DFT (PBE) predicts that the (110) surface of TiNi2Al (space group Fm-3m) (6.3 Å film) has a ⟨dNN⟩ of 2.471 Å, a slab thickness d between the centres of the outermost atoms of 4.211 Å and a smallest interatomic separation of 2.423 Å.
DFT (PBEsol) gives an orthorhombic PdSn4(001) slab (space group No. 68) (t_film = 9.6 Å) a ⟨dNN⟩ of 2.691 Å, a slab thickness d between the centres of the outermost atoms of 8.555 Å and a smallest interatomic separation of 2.658 Å.
DFT (PBE) predicts that the (110) surface of CdO (space group Fm-3m) (10.1 Å film) has a ⟨dNN⟩ of 2.307 Å, a slab thickness d between the centres of the outermost atoms of 8.269 Å and a smallest interatomic separation of 2.275 Å.
DFT (PBEsol) gives the (11-20) surface of PdNiSi4 (space group R-3m) (5.9 Å film) a ⟨dNN⟩ of 2.349 Å, a slab thickness d between the centres of the outermost atoms of 4.197 Å and a smallest interatomic separation of 2.294 Å.
DFT (PBE) predicts that a trigonal PtZnSn2(10-10) slab (space group No. 164) (t_film = 7.6 Å) has a ⟨dNN⟩ of 2.666 Å, a slab thickness d between the centres of the outermost atoms of 5.965 Å and a smallest interatomic separation of 2.611 Å.
DFT (PBEsol) predicts that an α-quartz GeO2(0001) slab (t_film = 7.6 Å) has a ⟨dNN⟩ of 1.759 Å, a slab thickness d between the centres of the outermost atoms of 5.556 Å and a smallest interatomic separation of 1.729 Å.
r2SCAN meta-GGA gives a trigonal TlAlPAs(11-20) slab (space group No. 156) (t_film = 12.3 Å) a ⟨dNN⟩ of 2.453 Å, a slab thickness d between the centres of the outermost atoms of 11.35 Å and a smallest interatomic separation of 2.324 Å.
DFT (PBEsol) predicts that a trigonal Be2BiI(11-20) slab (space group No. 156) (t_film = 10.3 Å) (remark: doubtful: the cells may differ in a second way, such as a distortion that only some of them made, so their differences needn't come from the stated change) has a ⟨dNN⟩ of 2.397 Å, a slab thickness d between the centres of the outermost atoms of 9.159 Å and a smallest interatomic separation of 2.179 Å.
rev-vdW-DF2 gives a 2D form of monoclinic PbSnO2 (space group No. 11) (1-layer) a ⟨dNN⟩ of 2.219 Å, a z_max − z_min of the atomic positions of 2.486 Å, an a of 4.111 Å and a cell parameter along the b axis of 7.360 Å.
DFT (PBEsol) predicts that a B33 ZrNi(001) slab (t_film = 4.0 Å) has a ⟨dNN⟩ of 2.465 Å, a slab thickness d between the centres of the outermost atoms of 1.819 Å and a smallest interatomic separation of 2.465 Å.
DFT (PBE) predicts that a tetragonal AgFeAs(001) slab (space group No. 129) (t_film = 6.1 Å) (remark: doubtful) has a ⟨dNN⟩ of 2.526 Å, a slab thickness d between the centres of the outermost atoms of 3.895 Å and a smallest interatomic separation of 2.409 Å.
DFT (PBEsol) predicts that a monoclinic ordered Sn0.2Ge0.8Te(010) slab (space group No. 8) (t_film = 6.3 Å) (remark: doubtful: the cell's symmetry or starting geometry may have kept it from a lower structure) has a ⟨dNN⟩ of 2.703 Å, a slab thickness d between the centres of the outermost atoms of 4.289 Å and a smallest interatomic separation of 2.563 Å.
DFT (PBE) predicts that the (110) surface of Na2HgO2 (space group I4/mmm) (9.8 Å film) has a ⟨dNN⟩ of 2.145 Å, a slab thickness d between the centres of the outermost atoms of 7.548 Å and a smallest interatomic separation of 2.008 Å.
r2SCAN meta-GGA predicts that a trigonal MgHg2STe2(11-20) slab (space group No. 156) (t_film = 8.9 Å) has a ⟨dNN⟩ of 2.598 Å, a slab thickness d between the centres of the outermost atoms of 7.534 Å and a smallest interatomic separation of 2.376 Å.
DFT (PBEsol) gives an orthorhombic SnS(110) slab (space group No. 62) (t_film = 9.4 Å) a ⟨dNN⟩ of 2.550 Å, a slab thickness d between the centres of the outermost atoms of 8.052 Å and a smallest interatomic separation of 2.455 Å.
DFT (PBE) gives an epsilon-TiO(10-10) slab (t_film = 7.3 Å) a ⟨dNN⟩ of 2.024 Å, a slab thickness d between the centres of the outermost atoms of 5.359 Å and a smallest interatomic separation of 1.995 Å.
r2SCAN+D3(BJ) predicts that a 2D form of 2H-WSSe (3 ML) has a ⟨dNN⟩ of 2.449 Å, a z_max − z_min of the atomic positions of 15.99 Å and a mean layer spacing of 6.383 Å.
DFT (PBE) predicts that a cubic SnS2(110) slab (space group No. 205) (t_film = 9.0 Å) has a ⟨dNN⟩ of 2.422 Å, a slab thickness d between the centres of the outermost atoms of 9.190 Å and a smallest interatomic separation of 2.016 Å.
DFT (PBEsol) predicts that the (001) surface of C54 TiSi2 (space group Fddd) (8.5 Å film) has a ⟨dNN⟩ of 2.502 Å, a slab thickness d between the centres of the outermost atoms of 6.391 Å and a smallest interatomic separation of 2.479 Å.
DFT (PBE) gives a CuPt-ordered GaAs0.5Sb0.5(11-20) slab (space group No. 160) (t_film = 4.2 Å) a ⟨dNN⟩ of 2.493 Å, a slab thickness d between the centres of the outermost atoms of 2.928 Å and a smallest interatomic separation of 2.436 Å.
DFT (PBEsol) gives a rhombohedral ordered Mg0.2Zn0.8S0.2Se0.8(11-20) slab (space group No. 160) (t_film = 6.0 Å) a ⟨dNN⟩ of 2.371 Å, a slab thickness d between the centres of the outermost atoms of 4.518 Å and a smallest interatomic separation of 2.250 Å.
DFT (PBEsol) predicts that the (010) surface of CuBiS2 (space group Pnma) (3.9 Å film) has a ⟨dNN⟩ of 2.278 Å, a slab thickness d between the centres of the outermost atoms of 2.584 Å and a smallest interatomic separation of 2.204 Å.
DFT-LDA gives a tetragonal ordered Cd0.2Zn0.8Se(100) slab (space group No. 119) (t_film = 4.0 Å) a ⟨dNN⟩ of 2.364 Å, a slab thickness d between the centres of the outermost atoms of 2.608 Å and a smallest interatomic separation of 2.341 Å.
DFT (PBE) predicts that a monoclinic YSc2Al2N5(100) slab (space group No. 12) (t_film = 9.2 Å) has a ⟨dNN⟩ of 1.996 Å, a slab thickness d between the centres of the outermost atoms of 7.928 Å and a smallest interatomic separation of 1.826 Å.
PBE+D3(BJ) predicts that a 2D form of rhombohedral ordered GaTe0.5Se0.5 (space group No. 160) (3 ML) has a ⟨dNN⟩ of 2.518 Å, a z_max − z_min of the atomic positions of 21.18 Å and a mean layer spacing of 8.135 Å.
DFT (PBEsol) predicts that the (11-20) surface of CuPt-ordered InGaAs2 (space group R3m) (8.3 Å film) has a ⟨dNN⟩ of 2.496 Å, a slab thickness d between the centres of the outermost atoms of 7.069 Å and a smallest interatomic separation of 2.446 Å.
DFT (PBEsol) gives a monoclinic CuTe2I(110) slab (space group No. 14) (t_film = 8.0 Å) a ⟨dNN⟩ of 2.519 Å, a slab thickness d between the centres of the outermost atoms of 8.039 Å and a smallest interatomic separation of 2.465 Å.
DFT (PBEsol) predicts that a monoclinic RuCoSi2(001) slab (space group No. 4) (t_film = 9.1 Å) has a ⟨dNN⟩ of 2.325 Å, a slab thickness d between the centres of the outermost atoms of 7.569 Å and a smallest interatomic separation of 2.263 Å.
DFT (PBE) predicts that an orthorhombic PdNiSi2(010) slab (space group No. 26) (t_film = 11.9 Å) has a ⟨dNN⟩ of 2.350 Å, a slab thickness d between the centres of the outermost atoms of 10.69 Å and a smallest interatomic separation of 2.306 Å.
DFT (PBEsol) gives the (100) surface of ScTaB2 (space group Pmn21) (7.8 Å film) a ⟨dNN⟩ of 2.063 Å, a slab thickness d between the centres of the outermost atoms of 6.684 Å and a smallest interatomic separation of 1.739 Å.
DFT (PBEsol) gives the (100) surface of HfTiO4 (space group Pmma) (7.8 Å film) a ⟨dNN⟩ of 1.915 Å, a slab thickness d between the centres of the outermost atoms of 6.420 Å and a smallest interatomic separation of 1.788 Å.
rev-vdW-DF2 gives a 2D form of tetragonal CuSnO2 (space group No. 99) (4 ML) a ⟨dNN⟩ of 2.024 Å, a z_max − z_min of the atomic positions of 14.76 Å and a mean layer spacing of 4.403 Å.